Relaxed structures from a DFT study of HF adsorbed on Ru/Si-terminated CsCl-type RuSi(110) precovered with 10.3 F per nm²

They can include metastable forms and reference structures, such as a clean host or a free molecule. Learned potentials proposed many of the starting structures, and made any amorphous part.

A slab (F11HRu32Si32), relaxed in rev-vdW-DF2 with the first 32 atoms held:
76
Lattice="10.1525 0 0 -3.3842 9.5719 0 0 0 22.5" pbc="T T F"
Ru 0.846 1.196 6
Si 3.384 1.196 6
Ru 5.922 1.196 6
Si 8.46 1.196 6
Si 0 3.59 6
Ru 2.538 3.59 6
Si 5.076 3.59 6
Ru 7.614 3.59 6
Ru -0.846 5.982 6
Si 1.692 5.982 6
Ru 4.23 5.982 6
Si 6.768 5.982 6
Si -1.692 8.375 6
Ru 0.846 8.375 6
Si 3.384 8.375 6
Ru 5.922 8.375 6
Si 0 0 8.072
Ru 2.538 0 8.072
Si 5.076 0 8.072
Ru 7.614 0 8.072
Ru -0.846 2.393 8.072
Si 1.692 2.393 8.072
Ru 4.23 2.393 8.072
Si 6.768 2.393 8.072
Si -1.692 4.786 8.072
Ru 0.846 4.786 8.072
Si 3.384 4.786 8.072
Ru 5.922 4.786 8.072
Ru -2.538 7.179 8.072
Si 0 7.179 8.072
Ru 2.538 7.179 8.072
Si 5.076 7.179 8.072
Ru 0.851 1.199 9.967
Ru 2.56 3.581 9.955
Ru 7.616 3.639 10.036
Ru 4.258 5.973 9.998
Ru 5.91 8.369 9.965
Ru 5.936 1.237 10.106
Si 8.512 1.174 10.142
Ru 0.806 8.345 10.068
Si -1.758 8.396 10.143
Si 3.4 1.203 10.241
Si 0.047 3.546 10.191
Si 5.049 3.622 10.216
Si 1.75 5.943 10.196
Si 6.748 5.997 10.194
Si 3.372 8.378 10.221
Ru -0.788 5.946 10.273
Ru 4.441 9.49 12.04
Ru 2.377 0.126 12.138
Ru 9.279 2.351 12.07
Ru 4.019 2.553 12.125
Ru 1.085 4.584 12.079
Ru 2.699 7.057 12.07
Ru 7.493 7.274 12.084
Ru 5.966 4.782 12.164
Si -0.139 7.477 12.228
Si 6.551 2.3 12.287
Si -1.64 4.745 12.295
Si 3.467 4.86 12.757
Si 5.084 7.18 12.788
Si 1.498 2.311 12.887
Si -3.341 9.571 12.895
F 0.399 6.837 13.656
F 6.873 1.915 13.855
F -1.404 4.885 13.91
F 1.836 9.131 13.945
Si 3.746 0.259 14.068
F 4.221 1.824 14.37
F 3.562 4.819 14.436
F 5.055 7.193 14.419
F 9.973 0.071 14.501
F 1.426 2.488 14.502
F 6.072 4.612 14.479
H 5.154 4.702 14.771
F -0.18 9.35 15.484

A slab (F11HRu32Si32), relaxed in rev-vdW-DF2 with the first 32 atoms held:
76
Lattice="10.1525 0 0 -3.3842 9.5719 0 0 0 22.5" pbc="T T F"
Ru 0.846 1.196 6
Si 3.384 1.196 6
Ru 5.922 1.196 6
Si 8.46 1.196 6
Si 0 3.59 6
Ru 2.538 3.59 6
Si 5.076 3.59 6
Ru 7.614 3.59 6
Ru -0.846 5.982 6
Si 1.692 5.982 6
Ru 4.23 5.982 6
Si 6.768 5.982 6
Si -1.692 8.375 6
Ru 0.846 8.375 6
Si 3.384 8.375 6
Ru 5.922 8.375 6
Si 0 0 8.072
Ru 2.538 0 8.072
Si 5.076 0 8.072
Ru 7.614 0 8.072
Ru -0.846 2.393 8.072
Si 1.692 2.393 8.072
Ru 4.23 2.393 8.072
Si 6.768 2.393 8.072
Si -1.692 4.786 8.072
Ru 0.846 4.786 8.072
Si 3.384 4.786 8.072
Ru 5.922 4.786 8.072
Ru -2.538 7.179 8.072
Si 0 7.179 8.072
Ru 2.538 7.179 8.072
Si 5.076 7.179 8.072
Ru 0.795 1.171 10.038
Ru 5.923 1.21 9.969
Ru 7.63 3.563 9.998
Ru -0.83 5.964 9.952
Ru 0.846 8.37 9.966
Si 3.433 1.162 10.144
Ru 2.495 3.556 10.114
Ru 4.239 6.023 10.067
Si 3.345 8.427 10.139
Si 8.445 1.211 10.187
Si -0.043 3.609 10.224
Si 5.067 3.599 10.224
Si 6.829 5.94 10.192
Si 1.689 5.966 10.247
Si -1.632 8.355 10.186
Ru 5.974 8.319 10.265
Ru 2.581 0.054 12.067
Ru 7.498 0.075 12.074
Ru 4.377 2.235 12.056
Ru 6.09 4.681 12.066
Ru 0.607 4.948 12.137
Ru -2.25 7.029 12.063
Ru 2.366 7.3 12.14
Ru 9.316 2.35 12.165
Si 4.748 7.199 12.223
Si 1.677 2.65 12.299
Si -3.318 9.524 12.279
Si 6.767 2.378 12.752
Si 8.414 4.688 12.797
Si 0.021 7.411 12.89
Si 1.73 9.554 12.899
F 5.532 6.883 13.646
F 2.141 2.445 13.865
F 3.822 4.79 13.949
F 6.782 9.226 13.89
Si 2.684 5.96 14.071
F 6.901 2.352 14.427
F 8.352 4.753 14.426
F 1.36 5.005 14.376
F 4.997 0.166 14.51
F -0.729 2.209 14.483
F -0.174 7.445 14.503
H 8.51 2.304 14.78
F 2.971 6.635 15.482

A slab (F11HRu32Si32), relaxed in rev-vdW-DF2 with the first 32 atoms held:
76
Lattice="10.1525 0 0 -3.3842 9.5719 0 0 0 22.5" pbc="T T F"
Ru 0.846 1.196 6
Si 3.384 1.196 6
Ru 5.922 1.196 6
Si 8.46 1.196 6
Si 0 3.59 6
Ru 2.538 3.59 6
Si 5.076 3.59 6
Ru 7.614 3.59 6
Ru -0.846 5.982 6
Si 1.692 5.982 6
Ru 4.23 5.982 6
Si 6.768 5.982 6
Si -1.692 8.375 6
Ru 0.846 8.375 6
Si 3.384 8.375 6
Ru 5.922 8.375 6
Si 0 0 8.072
Ru 2.538 0 8.072
Si 5.076 0 8.072
Ru 7.614 0 8.072
Ru -0.846 2.393 8.072
Si 1.692 2.393 8.072
Ru 4.23 2.393 8.072
Si 6.768 2.393 8.072
Si -1.692 4.786 8.072
Ru 0.846 4.786 8.072
Si 3.384 4.786 8.072
Ru 5.922 4.786 8.072
Ru -2.538 7.179 8.072
Si 0 7.179 8.072
Ru 2.538 7.179 8.072
Si 5.076 7.179 8.072
Ru 5.924 1.184 9.932
Ru 7.613 3.61 9.936
Ru -0.849 5.998 9.964
Ru 0.863 8.374 9.992
Si 5.159 3.548 10.139
Ru 4.221 5.924 10.104
Ru 5.911 8.43 10.133
Si 3.416 1.193 10.164
Si 8.405 1.227 10.178
Ru 0.775 1.266 10.218
Si -0.071 3.674 10.156
Si 6.798 6.013 10.235
Si 1.69 6.064 10.196
Si -1.61 8.33 10.161
Ru 2.605 3.546 10.307
Si 3.385 8.34 10.278
Ru 7.173 0.386 12.092
Ru 4.607 2.192 12.071
Ru 9.017 2.595 12.094
Ru 0.697 4.962 12.075
Ru -2.275 7.043 12.133
Si -3.178 9.283 12.137
Ru -0.719 9.559 12.059
Si 1.314 2.608 12.171
Si 3.796 4.604 12.242
Ru 6.195 4.658 12.169
Ru 2.4 7.291 12.193
Si 0.029 7.36 12.827
Si -1.572 4.788 13.012
Si 1.575 9.497 12.987
Si 6.751 2.54 13.181
F 9.728 0.214 13.562
F 1.826 2.08 13.636
F 3.028 4.59 13.695
F 4.748 7.297 13.671
Si 5.819 6.109 14
F 7.108 7.09 14.373
F 0.012 7.25 14.499
F 4.893 0.059 14.605
F -1.443 4.787 14.628
F 2.487 6.974 14.676
F 6.869 2.402 14.78
H 1.576 7.072 14.956
F 5.392 5.543 15.423

A slab (F10Ru32Si32), relaxed in rev-vdW-DF2 with the first 32 atoms held:
74
Lattice="10.1525 0 0 -3.3842 9.5719 0 0 0 22.5" pbc="T T F"
Ru 0.846 1.196 6
Si 3.384 1.196 6
Ru 5.922 1.196 6
Si 8.46 1.196 6
Si 0 3.59 6
Ru 2.538 3.59 6
Si 5.076 3.59 6
Ru 7.614 3.59 6
Ru -0.846 5.982 6
Si 1.692 5.982 6
Ru 4.23 5.982 6
Si 6.768 5.982 6
Si -1.692 8.375 6
Ru 0.846 8.375 6
Si 3.384 8.375 6
Ru 5.922 8.375 6
Si 0 0 8.072
Ru 2.538 0 8.072
Si 5.076 0 8.072
Ru 7.614 0 8.072
Ru -0.846 2.393 8.072
Si 1.692 2.393 8.072
Ru 4.23 2.393 8.072
Si 6.768 2.393 8.072
Si -1.692 4.786 8.072
Ru 0.846 4.786 8.072
Si 3.384 4.786 8.072
Ru 5.922 4.786 8.072
Ru -2.538 7.179 8.072
Si 0 7.179 8.072
Ru 2.538 7.179 8.072
Si 5.076 7.179 8.072
Ru 0.871 1.194 9.962
Ru 2.554 3.585 9.952
Ru 4.229 6.004 9.978
Ru 5.92 8.377 9.961
Si 8.522 1.171 10.132
Ru 5.95 1.272 10.129
Ru 0.825 8.369 10.062
Si 3.406 1.212 10.239
Si 0.083 3.528 10.177
Ru 7.66 3.636 10.172
Si 5.004 3.662 10.183
Si 1.758 5.965 10.19
Si 6.759 6.021 10.159
Si -1.744 8.414 10.151
Si 3.386 8.398 10.233
Ru -0.768 5.978 10.273
Ru 4.509 9.487 12.042
Ru 2.425 0.127 12.149
Ru -0.728 2.232 12.081
Ru 3.966 2.611 12.134
Ru 1.125 4.588 12.093
Ru 5.832 4.942 12.076
Ru 2.659 7.106 12.085
Ru 7.468 7.306 12.064
Si 6.412 2.528 12.166
Si -1.371 4.585 12.18
Si -0.124 7.455 12.239
Si 3.517 4.935 12.882
Si 5.085 7.248 12.872
Si 1.544 2.305 12.973
Si -3.268 9.525 12.97
F 7.041 2.161 13.643
F 8.232 4.904 13.692
F 0.208 6.757 13.704
F 1.906 9.046 13.879
Si 3.831 0.224 14.052
F 4.36 1.766 14.345
F 3.384 4.95 14.498
F 5.091 7.228 14.495
F 10.072 0.019 14.576
F 1.522 2.462 14.586
F -0.058 9.31 15.478
